{"formula": "polar orthorhombic (Pca21) Hf0.5Zr0.5O2 with La on 6.25% of the cation sites, compensating vacancies on 1.56% of the O sites and uncompensated vacancies on 3.12% of the O sites", "case": "stress-free, one quasi-random Hf15Zr15La2O61 cell, uniform polarization reversal with oxygen crossing the cation planes, through Pbcm", "xc": "r2SCAN+rVV10", "remark": "not checked against measurements", "polarization switching barrier [meV per formula unit]": 123.0, "total energy change on polarization reversal with the dopant configuration frozen [meV per formula unit]": 12.1, "½ΔP on switching, c-axis component [μC/cm2]": 63.1}
{"formula": "3C-GaP", "case": "F dopant on a P site", "xc": "r2SCAN with HSE06 band edges", "remark": "a further charge may be stable", "lowest stable defect charge state [e]": -2}
{"formula": "first-order saddle point for OH⁻-induced cleavage of the Ga-N bond of Ga(OH)F(H2O)-NHGa(OH)2(H2O) (GaN cluster), in water", "case": "3 further explicit waters, etchant at 1 mol/L, hydrolysis; at this point: Ga-N breaks", "xc": "ωB97M-V/SMD//B3LYP-D4", "Wiberg bond order (WBO) of the gallium–nitrogen bond to the leaving group": 0.10, "IAO net charge q(Ga) of the central atom [e]": 1.36, "charge of the departing N atom in the intrinsic atomic orbital basis [e]": -0.99}
{"formula": "gaseous Cr(C2H4)(CO)5", "case": "name: pentacarbonyl(ethylene)chromium", "xc": "G0W0@ωB97X-D3(BJ)//ωB97X-D3(BJ)", "remark": "not checked against measurements", "ionization energy of occupied level 13, counted from the highest, degenerate levels grouped [eV]": 16.9, "ionization energy of occupied level 14, counted from the highest, degenerate levels grouped [eV]": 18.7, "ionization energy of occupied level 15, counted from the highest, degenerate levels grouped [eV]": 19.4, "ionization energy of occupied level 16, counted from the highest, degenerate levels grouped [eV]": 20.2, "ionization energy of occupied level 17, counted from the highest, degenerate levels grouped [eV]": 24.9, "ionization energy of occupied level 18, counted from the highest, degenerate levels grouped [eV]": 34.5}
{"formula": "oxygen vacancy in amorphous In–Sn–O (In:Sn = 5:1)", "case": "averaged across sites", "xc": "DD-PBE0", "remark": "a learned potential made the glass; not checked against measurements", "lowest single-hop migration barrier of the vacancy in charge state +2 [eV]": 0.70}
{"formula": "Al interstitial in a-GeSe2", "case": "charge state +3, averaged over the lowest-energy site in each cell", "xc": "DFT-r2SCAN", "remark": "this method missed its lab check; a learned potential made the glass; the guest binds to a flaw of the glass in some cells", "minimum interatomic distance to Al [angstrom]": 2.34}
{"formula": "clean Al(111)", "case": "band of the symmetric Al-N stretch of N bonded to two Al and two C (mixed with the motion of the slab's own bonds; one mode per cell) at the reacting site after the step SiMe3* → SiMe2* + Me* (earlier: SiMe3(NMe2) dissociates at its bond to NMe2), cell area 1.1 nm²", "xc": "r2SCAN+rVV10", "remark": "the product may have lower forms", "d_avg of the bonds involved in the stretching mode [angstrom]": 1.997, "bond-projected interatomic force constant in Cartesian coordinates [eV/Å²]": 5.7, "contribution of the assigned motion to the band [%]": 20}
{"formula": "amorphous SiO2 with 4.1 OH per nm²", "case": "reaction O-H* + O-AlBr2* → (O)2AlBr* + HBr (later ligand exchange; following O-H* + AlBr3 → O-AlBr2* + HBr; the grafted Al is bonded to one O and one OH of the surface), 1.45 nm² cell", "xc": "r2SCAN+rVV10", "remark": "one patch of a glass that a learned potential made", "Bader partial charge of the reacting aluminum atom at the transition state [e]": 2.50, "Bader partial charge of the reacting bromine atom at the transition state [e]": -0.21}
{"formula": "MgZn3Se4", "sg": "#215", "case": "Ge dopant on a Zn site, ordered alloy, under the most favorable growth conditions for the defect, Δμ_Ge = 0 eV and Δμ_Zn = -1.18 eV relative to the elemental phases", "xc": "r2SCAN with HSE06 band edges", "remark": "not checked against measurements", "defect formation energy of the +2 charge state for E_F at the valence band edge [eV]": -1.25, "defect formation energy of the +1 charge state for E_F at the valence band edge [eV]": -0.20, "defect formation energy of the 0 charge state for E_F at the valence band edge [eV]": 1.15, "defect formation energy of the -1 charge state for E_F at the valence band edge [eV]": 4.28, "defect formation energy of the -2 charge state for E_F at the valence band edge [eV]": 7.18, "defect formation energy at mid-gap [eV]": 1.12}
{"formula": "amorphous indium gallium zinc oxide with an atomic ratio of In:Ga:Zn = 5:1:3", "case": "O atom (bonded to 4 In at 2.11 to 2.28 Å), defect-free, melt-quenched sample 5", "xc": "r2SCAN with semicore states", "remark": "such values missed their lab check; a learned potential made the glass", "¹⁷O QCC (C_Q) [MHz]": 1.95}
{"formula": "clean monoclinic ZrO2(001)", "case": "ordered monolayer of the alcohol C10H5F17O (R-OH → RO* + H*, R = 1H,1H,2H,2H-perfluorodecyl, H* on a surface anion)", "xc": "BEEF-vdW on rev-vdW-DF2 geometries", "remark": "this kind of calculation missed its lab check; at one density or more, the reference surface relaxed to a lower form", "molecular areal density of lowest energy per molecule (candidates 1.86, 2.48 and 3.73) [molecules/nm²]": 1.86}
{"formula": "dissociation of adsorbed MoF2 into MoF* and F* on Si-terminated Mo5Si3(110)", "xc": "optB88-vdW//rev-vdW-DF2", "remark": "this method puts whole depositions too far uphill", "reaction energy for separately adsorbed reactants and products [eV]": -0.43}
{"formula": "clean W(110)", "case": "band of the symmetric W-O stretch of O bonded to Mo and two W (mixed with the Mo-O stretch of O bonded to Mo and two W; one mode per cell) at the reacting site after the step MoO2Cl2 → MoO2Cl* + Cl*, cell area 1.1 nm²", "xc": "rev-vdW-DF2", "remark": "not checked against measurements; the product may have lower forms", "integrated IR absorption intensity per cell, polarised along the surface normal [km/mol]": 1.3}
{"formula": "O-vacancy complex with 2 N in place of 2 neighboring O, near the interface between amorphous HfO2 and the amorphous In2O3 beneath it", "case": "within non-crystalline In2O3, 2.4 Å from interface no. 1", "xc": "DFT-HSE06", "remark": "one site in one model; one charge is only metastable; the glass itself may hold the carrier; the defect moves or rebonds away from this site; includes a wider rearrangement of the stack; an unsure charge correction; this method missed its lab check", "thermodynamic charge-state transition energy (+5/0) measured from the valence band top of amorphous In2O3 [eV]": 2.08}
{"formula": "amorphous indium gallium zinc oxide with an atomic ratio of In:Ga:Zn = 2:1:3", "case": "O atom (neighbours Zn at 1.98 Å (which has 3 O), In at 2.09 Å (5 O), In at 2.18 Å (6 O), In at 2.18 Å (4 O); 2.59 Å from the defect) at an O vacancy holding one H (charge +1; as H on metal; the missing O was bonded to 2 In and 2 Zn; nearest metals Zn at 1.8 Å, In at 2.0 Å, In at 2.5 Å, Zn at 2.7 Å and In at 3.5 Å)", "xc": "HSE06 ΔSCF on r2SCAN geometries", "remark": "not checked against measurements; a learned potential made the glass; without the cell's charged background, about 0.2 eV higher per unit of positive charge", "XPS chemical shift ΔE_b of the O 1s level relative to its mean in the defect-free film [eV]": 0.11}
{"formula": "baddeleyite-type HfO2", "case": "defect pair of a Ca dopant on a Hf site and a N dopant on an O site, charge +1, spin 1, on the O site with 3 Hf at a mean 2.08 Å, about C1 symmetry, nucleus: O with 4 Hf at 2.13 to 2.28 Å, 2.54 Å from the atom with the most spin", "xc": "PBEsol on HSE06 geometries", "¹⁷O Fermi contact term [MHz]": -2.12, "anisotropic ¹⁷O hyperfine coupling constant b (A∥ = a + 2b) [MHz]": -2.00, "eQV_zz/h at the ¹⁷O nucleus [MHz]": -0.96, "integrated spin magnetization in the atom's Voronoi volume [electrons]": 0.025}